Simulation summary

compound; symmetry; functional; density of electronic states at ε_F [per eV per atom]
BiZr8; I4/mmm; r²SCAN; 1.12
BiSeSn; R3m; r²SCAN+rVV10; 0.10
H4Na3Pd; Pmn21; r²SCAN; 0.12
CuGa8Pd2; C2/m; r²SCAN; 0.23
MoRhV2; P4/mmm; r²SCAN; 0.91
BiO2; I41/amd; r²SCAN; 0.23
In11MgSr; C2/m; r²SCAN; 0.40
Pt6SiY2; C2/m; r²SCAN; 0.34